Simulation summary

Q: What does r²SCAN ΔSCF on r²SCAN+rVV10 geometries give for a C atom (in C5H5; bonded to H and 2 C, and to Si of the surface) of reacted MgCp2 (split into C5H5Mg (on N and Si) and C5H5 (on Si)) on clean β-Si₃N₄(0001) surface (coverage 0.67 per nm²) (remark: its lab check passed, but had no case like this; the surface is metastable, as it has a lower form; other products may be lower)?
A: The core-level C 1s binding energy (from the vacuum level of the adsorbate-free surface, calibrated to one measured line) is 289.50 eV.

Task: estimate the HSE06 hybrid DFT result for Hf-site Lu (Lu_Hf) in m-HfO₂ (charge 0, spin 1/2, about C1 symmetry, nucleus: Hf with 7 O at 2.04 to 2.20 Å, 2.11 Å from the atom with the most spin) (remark: a lower, rearranged state exists; the isotropic part lacks core polarization).
Answer: isotropic ¹⁷⁷Hf hyperfine coupling a -19.9 MHz and axial ¹⁷⁷Hf hyperfine coupling b (A∥ = a + 2b) -0.77 MHz

Q: What does HISS give for near-interfacial V_O (Cl added) in Al₂O₃/Si(001) (0.2 Å into the amorphous Al2O3 from interface 1, the upper (001) face of Si against Al2O3) (remark: one site in one model; one charge is only metastable; the same calculation in HSE06 missed its lab check)?
A: The transition level above valence band of Si (+1/0) is 1.66 eV.

Q: What does r2SCAN meta-GGA give for interstitial Ir in α-Al2O3 (space group R-3c) (charge +3) (remark: such values missed their lab check, which had only other elements; metastable, as the same atoms form a lower defect)?
A: The initial-state Al 2p binding-energy shift from the perfect crystal (one atom 1.1 Å from the defect's centre) is 1.88 eV, the initial-state Al 2p binding-energy shift from the perfect crystal (mean over 3 atoms 3.1 Å from the defect's centre) is 1.25 eV, the initial-state Al 2p binding-energy shift from the perfect crystal (one atom 3.4 Å from the defect's centre) is 1.30 eV and the initial-state Al 2p binding-energy shift from the perfect crystal (one atom 3.7 Å from the defect's centre) is 1.35 eV.

Task: estimate the r²SCAN + T-matrix result for Zn-site Pt (Pt_Zn) in GaInZnO₄ (space group No. 160) (ordered model, charge +2, 2 unpaired electrons) (remark: not checked against measurements; the defect's scattering is probably a little low; a charged defect's resonance can depend on the cell's size; leaves out scattering by the defect's spin or reorientation; the real, disordered material conducts heat much less well).
Answer: lowest resonant phonon-scattering frequency (sharp or broad, from the scattering phase shifts) 1.2 THz

Task: estimate the r²SCAN+rVV10 result for the band of the Si-O stretch of OH bonded to Si (mixed with the bend of OH bonded to Si; motion of the slab's own bonds; 10 modes per cell) at the reacting site before the step O-H* + RuCpEt(CO)2 → O-Ru(C5H5)(CO)2* + C2H6 on (101)-oriented alpha-cristobalite SiO₂ with 4.9 Q3 Si-OH surface sites per nm² (1.6 nm² cell).
Answer: mean length of the stretching bonds 1.630 Å, Cartesian force constant between the bond's two atoms (along the bond) 26.3 eV/Å² and share of the named motion in the band 56 %

Q: What does transition-state theory on rev-vdW-DF2//r²SCAN+rVV10 give for the reaction NH2* → NH* + H* (decomposition of an adsorbed fragment; the group's H moves to a surface C atom that is two bonds from its site) at two neighbouring top atoms (C-NH2 and bare C) on diamond(111) surface, elsewhere covered by H (0.88 nm² cell) (remark: r2SCAN+rVV10 missed its lab check on barriers)?
A: The log10 of the rate constant of crossing the barrier in s⁻¹ (700 °C) is 7.4, the log10 of the rate constant of crossing the barrier in s⁻¹ (900 °C) is 8.4 and the log10 of the rate constant of crossing the barrier in s⁻¹ (1100 °C) is 9.0.

Task: estimate the r2SCAN meta-GGA result for a Ga atom (bonded to 4 O; 3.53 Å from the defect) at interstitial H (charge +1; as a hydroxyl; nearest metals Ga at 2.5 Å, Ga at 2.6 Å, Ga at 3.1 Å, Ga at 3.4 Å and Ga at 3.5 Å) in a-Ga-Zn-O (cation ratio Ga:Zn = 5:1) (remark: not checked against measurements; a learned potential made the glass; without the cell's charged background, about 0.2 eV higher per unit of positive charge; with the core hole its sign may differ).
Answer: initial-state Ga 1s binding-energy shift (relative to its element's mean in the defect-free film) 0.24 eV and initial-state Ga 1s binding-energy shift (relative to the same atom without the defect) 0.06 eV

Q: What does rev-vdW-DF2 give for Nb substituting for one Ti atom 1.3 Å beneath the Si-terminated (021) surface of C49-TiSi₂ (axes a < c < b) (remark: this method missed its lab check on pure metals; the real surface would probably be partly covered by its own adatoms)?
A: The substitution energy (Nb taken from solid Nb, Ti returned to solid Ti) is 0.24 eV and the segregation energy (from the like site 4.5 Å deep, negative if this site is favored) is -0.07 eV.

Q: What does PBEsol on HSE06 geometries give for an O–Ge defect pair (Oᵢ–Ge_Ga) in β-Ga₂O₃ (charge 0, spin 1/2, on the Ga site with 4 O at a mean 1.84 Å, about C1 symmetry, nucleus: Ga with 5 O at 1.86 to 1.99 Å, 1.99 Å from the atom with the most spin) (remark: this charge is never the stable one; the isotropic part lacks core polarization)?
A: The isotropic ⁶⁹Ga hyperfine coupling a is -44.6 MHz and the axial ⁶⁹Ga hyperfine coupling b (A∥ = a + 2b) is 2.07 MHz.

Q: What does PBEsol on r²SCAN geometries give for vanadium-site In (In_V) in V₂N (space group No. 162) (rich limits set by the pure elements or spontaneous vacancies, ignoring other compounds) (remark: not checked against measurements)?
A: The solution energy (V-rich, In from bulk In) is 4.24 eV and the solution energy (N-rich, In from bulk In) is 2.55 eV.

Task: estimate the BEEF-vdW on rev-vdW-DF2 geometries result for an ordered monolayer of the amine C12H27N (R-NH2 → RNH2*, R = dodecyl) on (111) face of bare aluminum (4.15 molecules per nm², 2 per cell) (remark: not checked against measurements).
Answer: work function of the uncoated surface 4.27 eV

Q: What does rev-vdW-DF2 give for the band of the torsion of CH3 bonded to three Ru (one mode per cell) at the reacting site before the step Me* + H* → CH4 (earlier: CH4 dissociates at a bond to H) on bare Ru(0001) (1.0 nm² cell) (remark: not checked against measurements)?
A: The infrared intensity (per cell, field normal to the surface) is 0.0 km/mol.

Q: What does r²SCAN+rVV10//rev-vdW-DF2 give for MoO₂I₂ adsorbed on Mo(321) already carrying 10.8 O adatoms per square nanometre (1.11 nm² cell) (remark: the same calculation in rev-vdW-DF2 missed its lab check on clean surfaces; the layer rearranges into a higher form than its reference, and a lower one may exist; it may split as it lands)?
A: The adsorption energy (negative if bound) is -4.07 eV and the change in adsorption energy from the clean surface (positive if weaker) is 3.75 eV.

Q: What does HISS give for a H–Ta defect pair (Hᵢ–Ta_Hf) in ZrHfO₄ (space group No. 7) (net spin 1 μB at charge -1 and 0 μB at charge -2, in a metastable form at charge -2) (remark: a lower electronic state was found; such values missed their lab check)?
A: The vertical photoionization energy (electron release from charge -2) is 1.85 eV.

Q: What does HSE06 hybrid DFT give for a Si–Ga defect pair (Si_As–Ga_As) in zinc blende GaAs (space group No. 216) (charge 0, spin 1/2, about C1 symmetry, nucleus: As with 4 Ga at 2.45 to 2.47 Å, 4.04 Å from the atom with the most spin) (remark: sensitive to the k-mesh; the isotropic part lacks core polarization; in a test radical the isotropic part was over 25% off the all-electron value)?
A: The principal ⁷⁵As hyperfine value (smallest in size) is 7.89 MHz, the principal ⁷⁵As hyperfine value (middle in size) is 9.75 MHz and the principal ⁷⁵As hyperfine value (largest in size) is 78.2 MHz.